Computed values

According to r²SCAN, Y2TeSeF2 (C2/m) (+0.5% biaxial strain in the (010) plane) has a longest distance from Y to its first shell of neighbours of 3.013 Å and a strain normal to the (010) plane of -0.351 %.

At the r²SCAN level, Y2ScInN4 (Cmmm) shows a longest distance from Y to its first shell of neighbours of 2.381 Å.

At the HSE06 level, SrYScTe4 (P2/m) (+1.6% biaxial strain in the (001) plane) shows a longest distance from Y to its first shell of neighbours of 3.094 Å and a strain normal to the (001) plane of -1.325 %.

According to r²SCAN, yttrium oxyorthogermanate (Cmc2$_1$) has a longest distance from Y to its first shell of neighbours of 2.470 Å.

At the r²SCAN level, CrB-type yttrium monosilicide shows a longest distance from Y to its first shell of neighbours of 3.132 Å.

According to r²SCAN, LaYMo2N6 (Amm2) has a longest distance from Y to its first shell of neighbours of 2.518 Å.

At the HSE06+D3 level, YClBr$_2$ (C2/m) (biaxial ε$_∥$ = +2.25%, (001) plane) shows a longest distance from Y to its first shell of neighbours of 2.809 Å and a strain normal to the (001) plane of -0.830 %.

According to HSE06, YMoO$_3$ (Pnma) (-1.2% uniaxial deformation along [001]) (remark: not the ground state) has a longest distance from Y to its first shell of neighbours of 2.827 Å and a mean transverse strain of 0.387 %.

At the r²SCAN level, Sr$_2$YAgSe$_4$ (P2/m) (under an applied pressure of 2 GPa) shows a longest distance from Y to its first shell of neighbours of 2.886 Å and a change in volume of -3.413 %.

According to r²SCAN, Y$_2$Fe$_2$CSi$_2$ (C2/m) (under an applied pressure of 1.5 GPa) has a longest distance from Y to its first shell of neighbours of 2.556 Å and a change in volume of -1.110 %.

At the r²SCAN level, orthorhombic perovskite lanthanum yttrium oxide (biaxial ε$_∥$ = -2.4%, (001) plane) shows a longest distance from Y to its first shell of neighbours of 2.247 Å and a strain normal to the (001) plane of 2.084 %.

According to r²SCAN, YScAg$_4$ (C2/m) (biaxial ε$_∥$ = +1.5%, (010) plane) has a longest distance from Y to its first shell of neighbours of 3.056 Å and a strain normal to the (010) plane of -1.805 %.